First-principles data

rhombohedral BaGa2GeO6 (space group No. 146), ordering with R3 symmetry, 67% of pairs unlike by TM (remark: doubtful: it includes the strain energy of another functional's geometry) => E_rel (reference: R-3 ordering, 67% unlike pairs) 5.411 meV atom⁻¹
rhombohedral BaAl2TiO6 (space group No. 146), ordering with R3 symmetry, 33% of pairs unlike by PBEsol => E_rel (reference: R-3 ordering, 67% unlike pairs) 54.60 meV atom⁻¹
Sc2InGaO6 (space group R-3), R-3 order with 33% unlike pairs by PBEsol => E_rel (reference: R-3 ordering, 67% unlike pairs) -15.64 meV atom⁻¹
rhombohedral Ag2TeCl6 (space group No. 148), ordering with R-3 symmetry, 33% of pairs unlike by LDA (remark: doubtful: it includes the strain energy of another functional's geometry) => E_rel (reference: R-3 ordering, 67% unlike pairs) 25.71 meV atom⁻¹